At the DFT-r2SCAN level, Ag2La4HgSn (Pmmm, no. 47) shows a density of states within about 0.4 eV of the Fermi level of 0.893 states/eV per atom.